Computed values

| crystal | symmetry | case | functional | result |
|---|---|---|---|---|
| Ag2CuAl3 | P3m1 | - | PBEsol | ρ_0λ within the basal plane 9.790 10⁻¹⁶ Ω m²; ρ_0λ along c 13.71 10⁻¹⁶ Ω m²; Voigt-Reuss-Hill Poisson ratio ν_VRH 0.317; v_L (polycrystal) 5.105 km s⁻¹; transverse acoustic velocity v_T in polycrystalline form 2.643 km s⁻¹; θ_D from elastic constants 354.6 K |
| Ti₃MoGe₂ | P3̄m1, #164 | - | PBEsol | ρ_0λ within the basal plane 15.18 10⁻¹⁶ Ω m²; ρ_0λ along c 10.37 10⁻¹⁶ Ω m²; Voigt-Reuss-Hill Poisson ratio ν_VRH 0.378; v_L (polycrystal) 5.634 km s⁻¹; transverse acoustic velocity v_T in polycrystalline form 2.493 km s⁻¹; θ_D from elastic constants 339.6 K |
| LaPd₃Si | P4mm, #99 | - | PBEsol | ρ_0λ within the basal plane 19.29 10⁻¹⁶ Ω m²; ρ_0λ along c 10.85 10⁻¹⁶ Ω m²; Voigt-Reuss-Hill Poisson ratio ν_VRH 0.354; v_L (polycrystal) 4.595 km s⁻¹; transverse acoustic velocity v_T in polycrystalline form 2.184 km s⁻¹; θ_D from elastic constants 277.8 K |
| AuB | I4/mmm, #139 | - | r2SCAN | ρ_0λ within the basal plane 7.905 10⁻¹⁶ Ω m²; ρ_0λ along c 23.85 10⁻¹⁶ Ω m² |
| ZnPt2Ga | I4/mmm | - | PBEsol | ρ_0λ within the basal plane 16.29 10⁻¹⁶ Ω m²; ρ_0λ along c 6.745 10⁻¹⁶ Ω m² |
| Y₂AgSn | P4/mmm, #123 | - | r2SCAN | ρ_0λ within the basal plane 12.85 10⁻¹⁶ Ω m²; ρ_0λ along c 18.45 10⁻¹⁶ Ω m² |
| CaLa₂Mg | P4mm, #99 | using the CaLa₂Zn cell parameters | r2SCAN | ρ_0λ within the basal plane 14.26 10⁻¹⁶ Ω m²; ρ_0λ along c 17.76 10⁻¹⁶ Ω m² |
| indium | I4/mmm, #139 | [001] axis strained uniaxially by -1% | LDA | ρ_0λ within the basal plane 7.438 10⁻¹⁶ Ω m²; ρ_0λ along c 7.124 10⁻¹⁶ Ω m² |
| V₂ZnN | R3̄m, #166 | using the Ti₂ZnN cell parameters | PBEsol | ρ_0λ within the basal plane 13.60 10⁻¹⁶ Ω m²; ρ_0λ along c 10.21 10⁻¹⁶ Ω m² |
| TiPd₂Zn | I4/mmm, #139 | - | r2SCAN | ρ_0λ within the basal plane 56.48 10⁻¹⁶ Ω m²; ρ_0λ along c 36.76 10⁻¹⁶ Ω m² |
| RuNi | P4/nmm, #129 | - | r2SCAN | ρ_0λ within the basal plane 3.975 10⁻¹⁶ Ω m²; ρ_0λ along c 6.268 10⁻¹⁶ Ω m² |
| La2ScAu | P4mm | - | PBEsol | ρ_0λ within the basal plane 9.920 10⁻¹⁶ Ω m²; ρ_0λ along c 13.26 10⁻¹⁶ Ω m² |
| Ta | Im-3m | -1.5% biaxial strain in the (111) plane, other dimensions held | LDA | ρ_0λ within the basal plane 4.058 10⁻¹⁶ Ω m²; ρ_0λ along c 4.001 10⁻¹⁶ Ω m²; elastic strain energy 11.13 meV atom⁻¹; mean in-plane stress (negative in compression) -7.835 GPa |
| SrIrZn | P6̄m2, #187 | - | r2SCAN | ρ_0λ within the basal plane 14.24 10⁻¹⁶ Ω m²; ρ_0λ along c 44.75 10⁻¹⁶ Ω m² |
| LiZrSe2 | P-3m1 | - | PBEsol | ρ_0λ within the basal plane 12.38 10⁻¹⁶ Ω m²; ρ_0λ along c 42.42 10⁻¹⁶ Ω m² |
| Sr₂CaAg₃ | P4/mmm, #123 | - | PBEsol | ρ_0λ within the basal plane 10.88 10⁻¹⁶ Ω m²; ρ_0λ along c 12.78 10⁻¹⁶ Ω m²; Voigt-Reuss-Hill Poisson ratio ν_VRH 0.311; v_L (polycrystal) 3.152 km s⁻¹; transverse acoustic velocity v_T in polycrystalline form 1.652 km s⁻¹; θ_D from elastic constants 183.6 K |
| Sr₂CuGa | R3m, #160 | - | PBEsol | ρ_0λ within the basal plane 22.49 10⁻¹⁶ Ω m²; ρ_0λ along c 23.45 10⁻¹⁶ Ω m²; Voigt-Reuss-Hill Poisson ratio ν_VRH 0.312; v_L (polycrystal) 2.929 km s⁻¹; transverse acoustic velocity v_T in polycrystalline form 1.531 km s⁻¹; θ_D from elastic constants 160.8 K |
| RhPt₃ | I4/mmm, #139 | - | PBEsol | ρ_0λ within the basal plane 3.458 10⁻¹⁶ Ω m²; ρ_0λ along c 3.963 10⁻¹⁶ Ω m² |
| IrRh₂Zn | I4̄m2, #119 | - | r2SCAN | ρ_0λ within the basal plane 9.426 10⁻¹⁶ Ω m²; ρ_0λ along c 13.61 10⁻¹⁶ Ω m² |
| fluorite-type PtGa2 | Fm-3m | +2% uniaxial strain along [001] | r2SCAN | ρ_0λ within the basal plane 8.400 10⁻¹⁶ Ω m²; ρ_0λ along c 7.588 10⁻¹⁶ Ω m²; elastic strain energy 0.720 meV atom⁻¹; stress along the uniaxial loading direction (positive for tension) 0.730 GPa |
| Ba₂CuAu | R3m, #160 | - | r2SCAN | ρ_0λ within the basal plane 52.30 10⁻¹⁶ Ω m²; ρ_0λ along c 40.96 10⁻¹⁶ Ω m² |
| HfGe | P6₃/mmc, #194 | initial structure: NiAs type | PBEsol | ρ_0λ within the basal plane 24.16 10⁻¹⁶ Ω m²; ρ_0λ along c 19.98 10⁻¹⁶ Ω m²; relative total energy (Fm3̄m phase taken as zero) 122.1 meV atom⁻¹ |
| WCo | P4/mmm, #123 | - | LDA | ρ_0λ within the basal plane 7.054 10⁻¹⁶ Ω m²; ρ_0λ along c 8.533 10⁻¹⁶ Ω m² |
| NiSnSb | R3̄m, #166 | - | PBEsol | ρ_0λ within the basal plane 12.25 10⁻¹⁶ Ω m²; ρ_0λ along c 9.967 10⁻¹⁶ Ω m²; Voigt-Reuss-Hill Poisson ratio ν_VRH 0.414; v_L (polycrystal) 3.832 km s⁻¹; transverse acoustic velocity v_T in polycrystalline form 1.468 km s⁻¹; θ_D from elastic constants 181.3 K |
| HfZr₂Al | P4/mmm, #123 | - | PBEsol | ρ_0λ within the basal plane 13.71 10⁻¹⁶ Ω m²; ρ_0λ along c 16.21 10⁻¹⁶ Ω m²; Voigt-Reuss-Hill Poisson ratio ν_VRH 0.262; v_L (polycrystal) 4.897 km s⁻¹; transverse acoustic velocity v_T in polycrystalline form 2.780 km s⁻¹; θ_D from elastic constants 338.5 K |
| Au₂In | I4/mmm, #139 | - | r2SCAN | ρ_0λ within the basal plane 9.024 10⁻¹⁶ Ω m²; ρ_0λ along c 9.900 10⁻¹⁶ Ω m² |
| SrZn₂AlGe | I4mm, #107 | - | PBEsol | ρ_0λ within the basal plane 17.27 10⁻¹⁶ Ω m²; ρ_0λ along c 34.01 10⁻¹⁶ Ω m²; Voigt-Reuss-Hill Poisson ratio ν_VRH 0.212; v_L (polycrystal) 4.756 km s⁻¹; transverse acoustic velocity v_T in polycrystalline form 2.876 km s⁻¹; θ_D from elastic constants 349.6 K |
| TaNbZnNi | P4mm, #99 | - | r2SCAN | ρ_0λ within the basal plane 7.795 10⁻¹⁶ Ω m²; ρ_0λ along c 12.70 10⁻¹⁶ Ω m² |
| TiNbIn | I4mm, #107 | - | PBEsol | ρ_0λ within the basal plane 9.512 10⁻¹⁶ Ω m²; ρ_0λ along c 19.91 10⁻¹⁶ Ω m² |
| NbPt₂ | I4/mmm, #139 | - | r2SCAN | ρ_0λ within the basal plane 14.66 10⁻¹⁶ Ω m²; ρ_0λ along c 11.61 10⁻¹⁶ Ω m² |
| YTiRuAg | P4mm | - | PBEsol | ρ_0λ within the basal plane 10.34 10⁻¹⁶ Ω m²; ρ_0λ along c 13.10 10⁻¹⁶ Ω m²; Voigt-Reuss-Hill Poisson ratio ν_VRH 0.341; v_L (polycrystal) 4.724 km s⁻¹; transverse acoustic velocity v_T in polycrystalline form 2.319 km s⁻¹; θ_D from elastic constants 295.4 K |
| Ir5In | P-62m | - | PBEsol | ρ_0λ within the basal plane 13.35 10⁻¹⁶ Ω m²; ρ_0λ along c 9.963 10⁻¹⁶ Ω m²; Voigt-Reuss-Hill Poisson ratio ν_VRH 0.304; v_L (polycrystal) 4.631 km s⁻¹; transverse acoustic velocity v_T in polycrystalline form 2.458 km s⁻¹; θ_D from elastic constants 331.4 K |